- Ca₃Ni₄Sn₄ in #217: r²SCAN compression modulus 80 GPa
- In₃AsSe₃ in #160: r2SCAN+rVV10 compression modulus 39 GPa